Simulation summary

crystal	method	remark	result
one Ne atom on substrate-free graphene with a hexagonal six-vacancy cluster and N_C substitutions at its 6 rim sites	transition-state theory on r2SCAN+rVV10	not checked against measurements; rough, by a factor of ten or more; no tunnelling	log10 of the rate of crossing the barrier through the sheet in s⁻¹ (per opening, from the gas at 1 bar, 25 °C) 5.8; log10 of the prefactor for crossing the barrier through the sheet in s⁻¹ (per opening, from the gas at 1 bar, 25 °C) 6.5; log10 of the rate of crossing the barrier through the sheet in s⁻¹ (per opening, from the gas at 1 bar, 400 °C) 6.4; log10 of the prefactor for crossing the barrier through the sheet in s⁻¹ (per opening, from the gas at 1 bar, 400 °C) 6.7
one Ar atom on free-standing graphene with a six-atom hole (one ring)	transition-state theory on HSE06-D3(BJ) on r2SCAN+rVV10 geometries	not checked against measurements; rough, by a factor of ten or more; no tunnelling	log10 of the rate of crossing the barrier through the sheet in s⁻¹ (per opening, from the gas at 1 bar, 25 °C) -0.4; log10 of the rate of crossing the barrier through the sheet in s⁻¹ (per opening, from the gas at 1 bar, 400 °C) 3.4
one Ne atom on free-standing monolayer h-BN with a four-atom hole (one N and its three neighbours) whose 6 rim atoms are replaced by O	transition-state theory on HSE06-D3(BJ) on r2SCAN+rVV10 geometries	not checked against measurements; rough, by a factor of ten or more; no tunnelling	log10 of the rate of crossing the barrier through the sheet in s⁻¹ (per opening, from the gas at 1 bar, 25 °C) 1.4; log10 of the rate of crossing the barrier through the sheet in s⁻¹ (per opening, from the gas at 1 bar, 400 °C) 4.3
one Ne atom on free-standing pristine monolayer 1H-MoSe2	transition-state theory on r2SCAN+rVV10	not checked against measurements; rough, by a factor of ten or more; no tunnelling	log10 of the rate of crossing the barrier through the sheet in s⁻¹ (per opening, from the gas at 1 bar, 25 °C) -110.7; log10 of the prefactor for crossing the barrier through the sheet in s⁻¹ (per opening, from the gas at 1 bar, 25 °C) 5.5; log10 of the rate of crossing the barrier through the sheet in s⁻¹ (per opening, from the gas at 1 bar, 400 °C) -45.7; log10 of the prefactor for crossing the barrier through the sheet in s⁻¹ (per opening, from the gas at 1 bar, 400 °C) 5.8